Task: estimate the SevenNet-0 (machine-learned potential) result for RhNi3CuAl5 (space group P4mm).
Answer: elastic constant C44 43.87 GPa, Poisson's ratio (Hill average) 0.406, longitudinal speed of sound in a polycrystal 5.641 km/s, transverse speed of sound in a polycrystal 2.243 km/s and elastic Debye temperature 324.7 K

Task: estimate the RPBE result for a 2D sheet of NbMoSe4.
Answer: calculated band gap 0.0 eV